Crystal; System; Theory; Remark; Result
normal-density SiO2 continuous random network generated by bond switching; one NH3 molecule, static, min.-energy site, 1 cell, d(center–nearest atom) = 2.31 Å in pristine glass, min. contact d(N···Si) = 2.05 Å; r²SCAN+rVV10; the glass is a bond-switching model; "net AIM charge on the molecule 0.06 e; greatest distance between bonded atoms of the molecule 1.024 Å; max. glass-atom displacement 0.35 Å; glass deformation energy E_def 1.17 eV"
hydrogenated a-SiCN containing 21 atom % H (Si46N32C26H28 supercell); one NH3 molecule, at the saddle point of the bottleneck found in one amorphous cell, encircled by 11 Si, 5 C and 6 N atoms, centered 1.79 Å from the closest unperturbed network atom, H and N making the closest contact at 1.85 Å; r²SCAN+rVV10; "the glass is a bond-switching model; for the intact gas, which may also react with the glass"; "net AIM charge on the molecule -0.03 e; greatest distance between bonded atoms of the molecule 1.023 Å; max. glass-atom displacement 1.37 Å; glass deformation energy E_def 0.54 eV"
borophosphosilicate glass with three B and two P to 14 Si (modelled as Si28B6P4O75); one N2 molecule, at one cell's bottleneck, in a ring of 5 Si, 2 B and 7 O atoms, centred 1.97 Å from the nearest atom of the undisturbed glass, closest contact N to B 2.59 Å, at the transition state; r²SCAN+rVV10; the glass is a bond-switching model; "net AIM charge on the molecule -0.02 e; bond length of the molecule 1.113 Å; max. glass-atom displacement 1.21 Å; glass deformation energy E_def 0.63 eV; residual strain energy after gas removal 0.04 eV"
Si32P4O74 supercell representing PSG with Si/P = 8; one CH4 molecule, at the saddle point of the bottleneck found in one amorphous cell, encircled by 9 Si, 1 P and 10 O atoms, centered 2.12 Å from the closest unperturbed network atom, H and O making the closest contact at 2.07 Å; r²SCAN+rVV10; the glass is a bond-switching model; "net AIM charge on the molecule 0.01 e; greatest distance between bonded atoms of the molecule 1.089 Å; max. glass-atom displacement 0.71 Å; glass deformation energy E_def 0.75 eV"
hydrogenated a-Si containing 10 atomic percent hydrogen (represented by H12Si108); one N2 molecule, saddle-point configuration in one cell's bottleneck window, ringed by 11 Si atoms, centered 1.91 Å from the nearest glass atom before guest insertion, minimum guest–host separation 2.22 Å (N–H); r²SCAN+rVV10; "a learned potential made the glass; bonds of the glass change; for the intact gas, which may also react with the glass; the gas is partly an ion, which semilocal DFT favours"; "net AIM charge on the molecule -0.38 e; bond length of the molecule 1.138 Å; max. glass-atom displacement 1.98 Å; glass deformation energy E_def 2.11 eV"
H-containing amorphous SiBCN (8 at.% H, simulated as Si28B24N54C8H10); one HF molecule, guest at the saddle point, in the migration bottleneck of one glass model, centred 2.05 Å from the nearest atom before gas insertion, tightest contact H to N 2.08 Å; r²SCAN+rVV10; "the glass is a bond-switching model; for the intact gas, which may also react with the glass; the gas reacts beyond the saddle"; "net AIM charge on the molecule -0.06 e; bond length of the molecule 0.951 Å; max. glass-atom displacement 0.34 Å; glass deformation energy E_def 0.21 eV"
FSG (SiOF) with 7 at.% F (modeled as Si36F8O68); one NH3 molecule, saddle point at a single cell's diffusion bottleneck, in an Si8O8 ring, centered 1.71 Å from the closest atom of the guest-free glass, closest contact d(H–O) = 2.15 Å; r²SCAN+rVV10; "the glass is a bond-switching model; a lower path may be missing"; "net AIM charge on the molecule 0.02 e; greatest distance between bonded atoms of the molecule 1.022 Å; max. glass-atom displacement 1.27 Å; glass deformation energy E_def 0.60 eV"
organosilicate glass (SiCOH) with one methyl group to three Si (modelled as Si30C10O55H30); one HF molecule, at one cell's bottleneck, in a ring of 10 Si and 10 O atoms, centred 2.62 Å from the nearest atom of the undisturbed glass, closest contact H to H 2.14 Å, at the transition state; r²SCAN+rVV10; the glass is a bond-switching model; "net AIM charge on the molecule -0.02 e; bond length of the molecule 0.934 Å; max. glass-atom displacement 0.17 Å; glass deformation energy E_def 0.04 eV"
methyl-terminated OSG (SiCOH) with Me/Si ≈ 0.67 (Si27C18O45H54 cell); one N2 molecule, guest at the saddle point, in the migration bottleneck of one glass model, centred 1.8 Å from the nearest atom before gas insertion, tightest contact N to H 2.45 Å; r²SCAN+rVV10; "the glass is a bond-switching model; the gas only turns or shifts at the saddle; the top is approximate, as no saddle converged"; "net AIM charge on the molecule -0.01 e; bond length of the molecule 1.112 Å; max. glass-atom displacement 1.25 Å; glass deformation energy E_def 0.24 eV"
amorphous-phase Si4O5N2; one H2 molecule, at the saddle point of the bottleneck found in one amorphous cell, encircled by 7 Si, 3 N and 4 O atoms, centered 2.22 Å from the closest unperturbed network atom, H and O making the closest contact at 2.25 Å; r²SCAN+rVV10; a learned potential made the glass; "net AIM charge on the molecule 0.00 e; bond length of the molecule 0.743 Å; max. glass-atom displacement 0.17 Å; glass deformation energy E_def 0.07 eV"
amorphous SiN:H network in which H makes up 20% of the atoms (Si44N62H26 cell); one NH3 molecule, saddle point at a single cell's diffusion bottleneck, in an Si6N6 ring, centered 2.03 Å from the closest atom of the guest-free glass, closest contact d(H–N) = 1.49 Å; r²SCAN+rVV10; "the glass is a bond-switching model; for the intact gas, which may also react with the glass; a lower path may be missing"; "net AIM charge on the molecule -0.07 e; greatest distance between bonded atoms of the molecule 1.048 Å; max. glass-atom displacement 0.53 Å; glass deformation energy E_def 1.19 eV"
SiO2 glass with six Si atoms per OH group (represented by Si36O75H6); one CH4 molecule, saddle point at a single cell's diffusion bottleneck, in an Si10O10 ring, centered 2.37 Å from the closest atom of the guest-free glass, closest contact d(H–O) = 2.02 Å; r²SCAN+rVV10; the glass is a bond-switching model; "net AIM charge on the molecule 0.01 e; greatest distance between bonded atoms of the molecule 1.086 Å; max. glass-atom displacement 0.58 Å; glass deformation energy E_def 0.41 eV"
H-containing amorphous SiOCN (11 at.% H, simulated as Si40O40N18C10H14); one Cl2 molecule, static, min.-energy site, 1 cell, d(center–nearest atom) = 2.9 Å in pristine glass, min. contact d(Cl···N) = 2.62 Å; r²SCAN+rVV10; "the glass is a bond-switching model; for the intact gas, which may also react with the glass"; "net AIM charge on the molecule -0.11 e; bond length of the molecule 2.041 Å; max. glass-atom displacement 0.08 Å; glass deformation energy E_def 0.03 eV"
amorphous-phase Al2SiO5; one N2 molecule, static, min.-energy site, 1 cell, d(center–nearest atom) = 2.6 Å in pristine glass, min. contact d(N···O) = 2.67 Å; r²SCAN+rVV10; a learned potential made the glass; "net AIM charge on the molecule -0.04 e; bond length of the molecule 1.113 Å; max. glass-atom displacement 0.15 Å; glass deformation energy E_def 0.09 eV"
amorphous-phase Al2O3; one H2 molecule, static, min.-energy site, 1 cell, d(center–nearest atom) = 2.61 Å in pristine glass, min. contact d(H···O) = 2.32 Å; r²SCAN+rVV10; a learned potential made the glass; "net AIM charge on the molecule -0.01 e; bond length of the molecule 0.747 Å; max. glass-atom displacement 0.07 Å; glass deformation energy E_def 0.02 eV"
Si40C44H60 model of a-SiC:H at 42 at% H; one HCl molecule, at one cell's bottleneck, in a ring of 9 Si and 9 C atoms, centred 1.59 Å from the nearest atom of the undisturbed glass, closest contact H to H 1.17 Å, at the transition state; r²SCAN+rVV10; "the glass is a bond-switching model; for the intact gas, which may also react with the glass; a lower path may be missing"; "net AIM charge on the molecule -0.14 e; bond length of the molecule 1.363 Å; max. glass-atom displacement 0.53 Å; glass deformation energy E_def 1.10 eV"
amorphous-phase ZrO2; one H2 molecule, static, min.-energy site, 1 cell, d(center–nearest atom) = 2.15 Å in pristine glass, min. contact d(H···O) = 1.98 Å; r²SCAN+rVV10; "a learned potential made the glass; for the intact gas, which may also react with the glass"; "net AIM charge on the molecule -0.03 e; bond length of the molecule 0.752 Å; max. glass-atom displacement 0.17 Å; glass deformation energy E_def 0.10 eV"
methylated silica glass (SiCOH) with equal numbers of methyl groups and Si atoms (simulation cell Si22C22O33H66); one CH4 molecule, static geometry at the minimum-energy site of one simulation cell, centre 2.81 Å from the closest atom of the guest-free glass, closest contact H···H = 2.43 Å; r²SCAN+rVV10; the glass is a bond-switching model; "net AIM charge on the molecule 0.00 e; greatest distance between bonded atoms of the molecule 1.093 Å; max. glass-atom displacement 0.13 Å; glass deformation energy E_def 0.00 eV"
amorphous SiOC (9 at.% C, no H, modeled as Si42C10O64); one HF molecule, static, min.-energy site, 1 cell, d(center–nearest atom) = 2.59 Å in pristine glass, min. contact d(H···O) = 1.68 Å; r²SCAN+rVV10; "the glass is a bond-switching model; for the intact gas, which may also react with the glass"; "net AIM charge on the molecule -0.04 e; bond length of the molecule 0.954 Å; max. glass-atom displacement 0.06 Å; glass deformation energy E_def 0.06 eV"
amorphous-phase Si2N2O; one H2O molecule, guest at the saddle point, in the migration bottleneck of one glass model, centred 1.94 Å from the nearest atom before gas insertion, tightest contact H to O 1.62 Å; r²SCAN+rVV10; "a learned potential made the glass; for the intact gas, which may also react with the glass; the gas reacts beyond the saddle"; "net AIM charge on the molecule -0.11 e; greatest distance between bonded atoms of the molecule 0.992 Å; max. glass-atom displacement 0.43 Å; glass deformation energy E_def 1.63 eV"
hydrogenated a-SiCN containing 39 atom % H (Si36N22C28H54 supercell); one triplet O2 molecule, static, min.-energy site, 1 cell, d(center–nearest atom) = 2.31 Å in pristine glass, min. contact d(O···H) = 2.39 Å; r²SCAN+rVV10; "the glass is a bond-switching model; the search can miss sites where the gas takes an electron or reacts"; "net AIM charge on the molecule -0.05 e; ratio of the molecule's spin magnetic moment to its gas-phase value 0.98; bond length of the molecule 1.226 Å; max. glass-atom displacement 0.30 Å; glass deformation energy E_def 0.02 eV"
amorphous-phase Sc2O3; one H2O molecule, static, min.-energy site, 1 cell, d(center–nearest atom) = 1.94 Å in pristine glass, min. contact d(H···O) = 1.26 Å; r²SCAN+rVV10; "a learned potential made the glass; bonds of the glass change; for the intact gas, which may also react with the glass"; "net AIM charge on the molecule -0.09 e; greatest distance between bonded atoms of the molecule 1.121 Å; max. glass-atom displacement 0.83 Å; glass deformation energy E_def 1.36 eV"
hydrogenated amorphous carbon (a-C:H) with 36% H (modelled as C96H54); one H2 molecule, at one cell's lowest site, centred 2.39 Å from the nearest atom of the undisturbed glass, closest contact H to H 2.29 Å, at rest; r²SCAN+rVV10; the glass is a bond-switching model; "net AIM charge on the molecule 0.00 e; bond length of the molecule 0.745 Å; max. glass-atom displacement 0.06 Å; glass deformation energy E_def 0.01 eV"
amorphous Nb2O5; one H2 molecule, at one cell's lowest site, centred 2.43 Å from the nearest atom of the undisturbed glass, closest contact H to O 2.16 Å, at rest; r²SCAN+rVV10; a learned potential made the glass; "net AIM charge on the molecule 0.02 e; bond length of the molecule 0.754 Å; max. glass-atom displacement 0.11 Å; glass deformation energy E_def 0.05 eV"